DFT results

r²SCAN run on Ni3IrGa4 (I4/mmm) finished: Vzz(Ga) = 3.77 ×10²¹ V/m², quadrupole asymmetry parameter for gallium = 0.10, size of the Ga NMR quadrupolar coupling CQ = 15.6 MHz, frequency of the uppermost Ga NQR line = 7.80 MHz